Simulation summary

When LaScGa2 (space group P4/mmm) (-0.5% uniaxial strain along [001]) is calculated with HSE, the density of electronic states g(E) within roughly 0.2 eV on either side of the Fermi level is 0.450 states/eV per atom and the average Fermi velocity is 5.000 10⁵ m/s.
When YLuTaAsO8 (space group I-4m2) is calculated with TASK, the average electron effective mass is 0.72 m₀.
When anatase titania (space group I4_1/amd) (biaxially strained by +1% in the (100) plane) is calculated with rigid-ion Morse (force field), the E_strain is 2.015 meV/atom and the mean biaxial stress (tension positive) is 2.757 GPa.
We ran rVV10 on ordered AuPTe0.5Se1.5 (space group P1) (remark: without LO-TO splitting) and found that its highest-frequency Γ mode without LO–TO splitting is 422 1/cm.
We ran HSE on K2Li2TiSe4 (space group C2/m) and found that its mass per unit volume is 3.622 g/cm³, its mean nearest-neighbor separation is 2.642 angstrom, its lattice constant a is 14.73 angstrom, its b-axis lattice constant is 3.947 angstrom, its unit-cell parameter c is 7.657 angstrom and its conventional unit cell angle β is 110.2 °.
When BaCu2P4 (space group I4/mmm) is calculated with GGA-PBEsol, the ΔH_f is -0.50 eV atom⁻¹.
When Ti4WCu3 (space group P4/mmm) is calculated with LDA, the magnetic moment is 0.16 Bohr magnetons per atom.
We ran PBEsol on HSE06 bands + SOC on HfSnS4 (space group P-3m1) and found that its spherically averaged electron mobility μ_n (300 K) is 54.76 cm²/(V s), its electron mobility in the ab plane at 300 K is 64.39 cm²/(V s) and its c-axis electron mobility at 300 K is 35.49 cm²/(V s).
We ran r²SCAN on Cd3STe2 (space group Imm2) (biaxially strained by -3% in the (001) plane) (remark: without LO-TO splitting) and found that its highest-frequency Γ mode without LO–TO splitting is 264 1/cm.
We ran PET-MAD-S 1.6+D3(BJ) (machine-learned potential) on TiSnPtS6 (space group P3m1) (+3.6% shear strain between [1-100] and [11-20]) (remark: without LO-TO splitting) and found that its highest-frequency Γ mode without LO–TO splitting is 384 1/cm.
We ran MACE-MPA-0 (machine-learned potential) on LaAg2Al2 (space group I4/mmm) (+3% axial strain along [110] at fixed cross-section) and found that its wavenumber of the lowest-lying optical phonon at the Brillouin zone centre (negative if imaginary) is 54.21 1/cm.
We ran PET-MAD-S 1.6 (machine-learned potential) on ordered Mg0.25Zn0.75S0.25Se0.75 (space group Pmm2) and found that its ΔH_f is -1.04 eV atom⁻¹.
When ordered ZrS0.5SeTe0.5 (space group Pm) is calculated with rVV10 (remark: without LO-TO splitting), the highest-frequency Γ mode without LO–TO splitting is 283 1/cm.
When InSb3SeTe5 (space group R3m) is calculated with r2SCAN+D3(BJ), the calculated band gap E_g is 0.15 eV.
We ran EAM (force field) on TiAgAl2 (space group Fm-3m) and found that its wavenumber of the lowest-lying optical phonon at the Brillouin zone centre (negative if imaginary) is 129.8 1/cm.
We ran r²SCAN on Ti2Au2C (space group R-3m) and found that its V/N is 14.7 Å3/atom.